First-principles data

Compound  Space group  Theory  Result
RuOF₃  P4₂/mnm, No. 136  r2SCAN+rVV10  density 4.71 g/cm³; energy above competing phases 48 meV/atom; cohesive energy 4.12 eV/atom
EuIr₂  P6₃/mmc, No. 194  DFT-r2SCAN  density 16.17 g/cm³; energy above competing phases 18 meV/atom; cohesive energy 6.04 eV/atom; states at Fermi level 1.45 per eV per atom